LaHPo (space group P-6m2), V on La's site by r2SCAN with HSE06 band edges => zero-phonon line for hole capture in charge state -1 1.29 eV, relaxation energy for hole capture in charge state -1 0.40 eV, mean phonon energy Eph for capture of a hole by the -1 charge state 61 meV, classical barrier for nonradiative hole capture in charge state -1 0.49 eV, vertical emission energy for radiative hole capture by the -1 state 0.89 eV, photoluminescence linewidth at 300 K for recombination of a valence-band hole with the defect in charge state -1 0.40 eV
(1 1 1)-oriented C₁₀H₈CoN₆O₄S₂ surface (space group P1̄), outermost layer H, subsurface CHO, CN (out of CHN) and CHN, from the bulk band edges by r2SCAN+rVV10 => ionisation energy 4.55 eV
(1 1 0)-oriented α-calcium pentafluoroaluminate surface (space group C2/c), outermost layer F, subsurface F and F, from the bulk band edges by r²SCAN => electron affinity (EA) 4.55 eV
zincite (zinc monoxide), Ag at the Zn position (AgZn) by HSE06 (remark: shallow levels aren't counted) => max. stable charge state 1 e, min. stable charge state -1 e
La₃InO₆ (space group Cmc2₁), La on the In site (LaIn) by DD-RSH-CAM => (2+/+) CTL above the VBM 1.03 eV, (2+/+) CTL below the CBM 4.40 eV, (+/0) CTL above the VBM 1.63 eV, (+/0) CTL below the CBM 3.81 eV, (0/2−) CTL above the VBM 4.75 eV, (0/2−) CTL below the CBM 0.69 eV
(2 1 1)-oriented YMoB₄ surface (space group Pbam), outermost layer YMoB₄, subsurface YMoB₄ by r²SCAN => vacuum work function 4.01 eV
Zn2BeO3 (space group Imm2), (010) surface, ending in Zn over O, from the bulk band edges by HSE06 => ionisation energy 6.80 eV
Rb₂SbB₃O₈ (space group P2₁/c), Ba at the Rb position (BaRb), Wyckoff 4e, x = 0.21, y = 0.1, z = 0.42 by r2SCAN with HSE06 band edges => (+/−) CTL above the VBM 4.03 eV, (+/−) CTL below the CBM 1.65 eV
(2̄ 1 1)-oriented AgCu₃In₄Te₈ surface (space group P1), outermost layer 2 Te, subsurface AgCu₃In₄Te₄ by r2SCAN+rVV10 => mean E_surf 0.48 J/m2, mean surface stress (fxx + fyy)/2 (tension positive) 0.4 N/m
(101̄0)-oriented CaLa₂Se₃ surface (space group P3̄m1), outermost layer Se (out of LaSe), subsurface La (out of LaSe) and CaSe by r2SCAN+rVV10 => surface energy per unit area 1.14 J/m2
(101̄0)-oriented CaZnSi surface (space group P6₃/mmc), outermost layer ZnSi, subsurface ZnSi by r²SCAN => vacuum work function 4.78 eV
ferroelectric orthorhombic hafnium(IV) oxide, pair made of Mg at the Hf position and Mg at the Hf position (MgHf–MgHf) by PBE0 (remark: Mg_Hf–Mg_Hf(-4) may not be converged) => (2−/4−) CTL above the VBM 2.40 eV
Al4TiO8 (space group C2/m), (71-1) surface, ending in AlO2 (out of Al4TiO8) over Al3TiO6 (out of Al4TiO8) and Al4TiO8 by r²SCAN => surface energy per unit area 1.86 J/m2
W₂MoSe₆ (space group P6̄m2), H interstitial (Hᵢ) by HSE06 => (+/0) CTL above the VBM 1.18 eV, (+/0) CTL below the CBM 0.36 eV
SbP₅O₁₄ (space group Pnma), C at the O position (CO), crystallographic site 8d, x/a = 0.12, y/b = 0.5, z/c = 0.68 by HSE06 => (2+/+) CTL above the VBM 1.38 eV, (2+/+) CTL below the CBM 4.94 eV, (−/2−) CTL above the VBM 3.32 eV, (−/2−) CTL below the CBM 3.00 eV
(2 1 0)-oriented ordered Mg₀.₇₅Cd₀.₂₅Se surface (space group P4̄3m), outermost layer half a layer of MgCd, subsurface 2 Se, from the bulk band edges by r2SCAN+rVV10 => electron affinity (EA) 3.91 eV
SrSnS₃ (space group Pnma), Sn vacancy (VSn), growth conditions most conducive to defect formation by r2SCAN with HSE06 band edges => formation energy ΔEf with the Fermi level at the center of the bandgap 1.78 eV
(VₓAl₁₋ₓ)₂O₃ (x = 0.75) (space group C2/c), randomly mixed alloy by r2SCAN+U => mean absolute spin magnetic moment within V atomic spheres 1.46 Bohr magnetons
Sr₆Sc₂Al₄O₁₅ (space group C2), Sr vacancy (VSr), 4c site (0.16, 0.55, 0.97), most favorable growth conditions for this defect by r2SCAN with HSE06 band edges => formation energy ΔEf with the Fermi level at the center of the bandgap 0.68 eV
2H-tungsten(IV) selenide (space group P6₃/mmc), vanadium at the W position, growth conditions most conducive to defect formation by r2SCAN+rVV10 with HSE06 band edges => formation energy ΔEf with the Fermi level at the center of the bandgap -0.13 eV
(0 0 1)-oriented Y₂Co₂Cu surface (space group Immm), outermost layer Y, subsurface Co₂Cu by r²SCAN => vacuum work function 2.60 eV
NaGaCr2O8 (space group C2/m), (001) surface, ending in half a plane of Na over O by r²SCAN => surface energy per unit area 0.34 J/m2
Ca₅Ga₂Sb₆ (space group Pbam), H interstitial (Hᵢ), growth conditions most conducive to defect formation by r2SCAN+rVV10 with HSE06 band edges => formation energy in the +1 charge state with the Fermi level at the valence band maximum 1.51 eV, formation energy in the 0 charge state with the Fermi level at the valence band maximum 1.42 eV, formation energy in the -1 charge state with the Fermi level at the valence band maximum 1.44 eV
zinc orthosilicate (space group I4̄2d), Co at the Zn position (CoZn) by r2SCAN with HSE06 band edges => number of unpaired spins in charge state +2 5, number of unpaired spins in charge state +1 4, number of unpaired spins in charge state 0 3
Ba3SnP3 (space group P21/c), (100) surface, ending in half a plane of Ba over P by r2SCAN+rVV10 => theoretical Eg(surface) 0.83 eV
(1 3 0)-oriented Y₂MnS₄ surface (space group Cmc2₁), outermost layer S, subsurface Y and S by r²SCAN => Mn magnetic moment (topmost sites, within atomic spheres) 4.31 Bohr magnetons
(1 1 1)-oriented MgTaCoIr surface (space group F4̄3m), outermost layer Co, subsurface Ta and, on the other side, outermost layer Mg, subsurface Ir by r²SCAN => mean E_surf 2.33 J/m2, mean surface stress (fxx + fyy)/2 (tension positive) 2.2 N/m
(1 1 0)-oriented Y₃CuO₆ surface (space group P1̄), outermost layer O, subsurface O and Y, from the bulk band edges by r²SCAN => electron affinity (EA) 4.85 eV
wurtzite gallium mononitride, pair made of Ca at the Ga position and the N vacancy (CaGa–VN) by HSE06 => E_bind ((Ca_{Ga}-V_{N})²⁺ formed from Ca_{Ga}⁰ + V_{N}²⁺, energy released on pairing) 2.30 eV, E_bind ((Ca_{Ga}-V_{N})⁺ formed from Ca_{Ga}⁰ + V_{N}⁺, energy released on pairing) 1.80 eV, E_bind ((Ca_{Ga}-V_{N})⁰ formed from Ca_{Ga}⁻ + V_{N}⁺, energy released on pairing) 1.38 eV
ordered W₀.₂₅Mo₀.₇₅Se₂ (space group P6̄m2), Mo vacancy (VMo), 2h position, fractional coordinates 1/3, 2/3, 0.25 by r2SCAN+rVV10 with HSE06 band edges (remark: further charges may be stable) => ZPL of the conduction-band-to-defect transition (initial charge state 0) 0.98 eV, lattice reorganization energy λ (e⁻ capture, initial q = 0) 0.14 eV, mean energy of the phonons coupled to electron capture by a center of charge 0 18 meV, S (Huang–Rhys, lower bound) for e⁻ capture at q = 0 7.9, classical ΔEb for nonradiative electron capture at charge 0 1.23 eV, Eem (radiative e⁻ capture, initial charge 0) 0.83 eV
takedaite (tricalcium borate), interstitial Ca (Caᵢ), growth conditions most conducive to defect formation by r2SCAN with HSE06 band edges (remark: further charges may be stable) => formation energy ΔEf with the Fermi level at the center of the bandgap 3.07 eV
BaLaAgSe₂S (space group Cmcm), F at the Se position (FSe) by r2SCAN+rVV10 with HSE06 band edges (remark: further charges may be stable) => zero-phonon line for hole capture in charge state -1 2.11 eV, relaxation energy for hole capture in charge state -1 0.61 eV, mean phonon energy Eph for capture of a hole by the -1 charge state 20 meV, lower bound on the Huang–Rhys factor S for hole capture in charge state -1 30.2, classical barrier for nonradiative hole capture in charge state -1 0.91 eV, vertical emission energy for radiative hole capture by the -1 state 1.49 eV